First-principles data

the gas-phase abstraction pathway from SiH2I2 + SiH3 to SiH2I + SiH3I was studied in ωB97X-D3(BJ), where its ΔS of reaction at 1 bar and 298 K equals 10.7 J/(mol K) and its ΔZPVE from reactants to products equals 3.0 kJ mol⁻¹.
Within harmonic transition-state theory on rev-vdW-DF2, the reaction TiI4* + Si* → TiI3* + SiI* on Si/Ti-terminated C54-TiSi2(131) (axes a < b < c) (remark: this method missed its lab check on barriers; close to its periodic image, so may depend on the cell's size) is found to have a log10 k_fwd (s⁻¹ per site, unit coverages) at 200 °C of 0.2, a log10 k_fwd (s⁻¹ per site, unit coverages) at 300 °C of 2.3 and a log10 k_fwd (s⁻¹ per site, unit coverages) at 400 °C of 3.8.
Within RPBE + transition-state theory with r2SCAN vibrations, orthorhombic HfAl (Cmcm, orthorhombic) (stoichiometric crystal) (remark: the same calculation in r2SCAN missed its lab check on diffusion in compounds; a lower path may exist) is found to have a diffusion activation energy Q in the a direction at 300 °C for net transport of entire formula units (not tracer diffusion) of 4.24 eV, a lg(D∥a/(cm²/s)) for net, non-tracer transport of complete formula units, T = 100 °C of -56.9, a lg(D∥a/(cm²/s)) for net, non-tracer transport of complete formula units, T = 300 °C of -36.9 and a lg(D∥a/(cm²/s)) for net, non-tracer transport of complete formula units, T = 400 °C of -31.3.
An O atom (bonded to 1 Ga and 3 Zn; 2.89 Å from the defect) at an O vacancy holding one H (charge +1; as H on metal; the missing O was bonded to 3 Ga; nearest metals Ga at 1.7 Å, Ga at 2.0 Å, Ga at 2.7 Å, Zn at 3.2 Å and Zn at 3.2 Å) in amorphous gallium zinc oxide with an atomic Ga:Zn ratio of 1:1 was studied in LAK on r2SCAN geometries (remark: such values missed their lab check; a learned potential made the glass), where its oxygen-17 quadrupolar coupling C_Q equals 2.69 MHz.
Off-center B on the V site in hexagonal VSi2 (P6_222, hexagonal) was studied in LAK + defect scattering theory (remark: not checked against measurements; only the initial slope, as a whole at.% may add far less), where its isotropic average of the dilute-limit defect resistivity per at.% equals 70.7 μΩ cm per at.%.
trigonal BaGa2H2 (P-3m1, trigonal) (r2SCAN structure) was studied in LAK + Boltzmann transport with a constant relaxation time (remark: the same calculation in r2SCAN missed its lab check on Hall coefficients for a constant mean free path; its Fermi surface is small, so slight doping could change this greatly; the mean Hall coefficient's sign depends on the scattering that is assumed), where its low-field Hall coefficient R0 for H ∥ a at T = 295 K equals -77.0 ×10⁻¹⁰ m³/C, its ordinary weak-field Hall coefficient at 295 K with the field along the c axis (negative for electron-like carriers) equals 573 ×10⁻¹⁰ m³/C and its direction-averaged ordinary low-field Hall coefficient RH at 295 K (negative for electrons) equals 140 ×10⁻¹⁰ m³/C.
Within rev-vdW-DF2, Ir substituting for one Ni atom at a depth of 1.7 Å in Ni/Si-terminated NiSi(111) (axes b < a < c) is found to have a vertical position of Ir above the clean surface's outermost atoms of -1.52 Å, a deviation of the iridium atom from the regular lattice position of 0.18 Å, a distance between Ir and the closest Si atom of 2.34 Å, a distance between Ir and the closest Ni atom of 2.71 Å, an AIM atomic charge q_Ir of -1.56 e and a maximum host-atom displacement of 0.31 Å.
An O atom (bonded to 1 In, 2 Ga and 1 Zn at 1.89 to 2.31 Å) in amorphous InGaZnO4 of low density (5.24 g/cm³) (defect-free, quenched sample 5) was studied in HSE06 on r2SCAN geometries (remark: such values missed their lab check; a learned potential made the glass), where its oxygen-17 quadrupolar coupling C_Q equals 2.84 MHz.
Within unimolecular rate theory on ωB97M-V//PBE0-D3(BJ), gaseous Ru(cymene)(chd) (10 Pa in 100 Pa of N2, chd: 1,3-cyclohexadiene, cymene: p-cymene) (remark: this method missed its lab check on main-group rates; faster routes may be missing; unsure, as CCSD(T) disagrees) is found to have a log10 of the upper-bound overall first-order rate of one-step unimolecular decomposition in s⁻¹ at 100 °C of -23.1, a log10 of the upper-bound overall first-order rate of one-step unimolecular decomposition in s⁻¹ at 200 °C of -13.9, a log10 of the upper-bound overall first-order rate of one-step unimolecular decomposition in s⁻¹ at 300 °C of -7.8, a log10 of the upper-bound overall first-order rate of one-step unimolecular decomposition in s⁻¹ at 400 °C of -3.6 and a minimum possible temperature for the overall single-step unimolecular decomposition rate to reach 0.01 s⁻¹ of 450 °C.
(110) cleavage with H occupying interstitial sites on the fracture plane in cubic Mo (Im-3m, cubic) (3.56 H per nm² or 1 per 4 primitive cells of the plane, neutral cell, cut between atomic planes 2.23 Å apart) was studied in r2SCAN+rVV10 on r2SCAN geometries, where its change in relaxed work of separation per H atom (bulk-to-surface segregation energy, negative if embrittling) equals -1.40 eV and its relative change in relaxed W_sep vs. the pure crystal equals -11.9 %.
One CH4 molecule in non-crystalline SiCN hydrogenated to 39 at.% H (cell formula Si36N22C28H54) (at one cell's lowest site, centred 2.88 Å from the nearest atom of the undisturbed glass, closest contact H to H 2.37 Å, at rest) was studied in r2SCAN+rVV10 (remark: the glass is a bond-switching model), where its 7th highest harmonic eigenfrequency of the guest with the glass immobilised equals 1320 1/cm, its 8th highest harmonic eigenfrequency of the guest with the glass immobilised equals 1310 1/cm, its 9th highest harmonic eigenfrequency of the guest with the glass immobilised equals 1300 1/cm, its 10th highest harmonic eigenfrequency of the guest with the glass immobilised equals 180 1/cm, its 11th highest harmonic eigenfrequency of the guest with the glass immobilised equals 150 1/cm and its 12th highest harmonic eigenfrequency of the guest with the glass immobilised equals 110 1/cm.
The etch step *RuO3 + *Cl → RuO3Cl(g) (the Ru is an adatom, and takes Cl from the terrace) on Ru(0001) with a terrace Cl coverage of 1.0 nm⁻² (1.01 nm² cell) was studied in r2SCAN+rVV10 (remark: not checked against measurements; a higher saddle may lie on the way; a lower path may exist; the open-shell product is less sure), where its overall activation barrier including product desorption (maximum energy increase from any state to a subsequent one) equals 6.87 eV.
An O atom (bonded to 4 In; 3.75 Å from the defect) at interstitial H (charge -1; as a hydroxyl; nearest metals In at 2.6 Å, In at 2.7 Å, In at 2.7 Å, In at 2.8 Å and In at 2.9 Å) in amorphous In-Ga-Zn oxide (In:Ga:Zn = 10:1:1) was studied in HSE06 on r2SCAN geometries (remark: such values missed their lab check; a learned potential made the glass; it may ionize in a larger cell; metals trap two of the electrons, and in HSE06 such forms are almost never as stable as charge +1; the sign means little, as η is near 1), where its oxygen-17 quadrupolar coupling C_Q equals 2.02 MHz.
an isolated pair of neutral P and Os atoms (lowest electronic state found) was studied in scalar-relativistic r2SCAN, where its highest occupied molecular orbital energy at a separation of 2 Å equals -5.06 eV.
Within DD-RSH-CAM, an As-for-O substitution in anatase TiO2 (I4_1/amd, tetragonal) (remark: this charge state isn't settled) is found to have an As–O nearest-neighbour bond length for charge +7 of 1.71 Å, an off-center distance of the As dopant, charge state +7 of 1.87 Å, an As–O nearest-neighbour bond length for charge +5 of 1.77 Å, an off-center distance of the As dopant, charge state +5 of 2.16 Å, an As–Ti nearest-neighbour bond length for charge -1 of 2.33 Å and an off-center distance of the As dopant, charge state -1 of 0.81 Å.
the gas-phase dissociative ionization e⁻ + CuCp(OH) → Cu(OH) + Cp⁺ + 2 e⁻ was studied in PBE0-D3(BJ)//ωB97X-D3(BJ) (remark: not checked against measurements; the double hybrid and the other functionals disagree), where its reaction threshold energy from thermochemistry at 0 K equals 10.44 eV.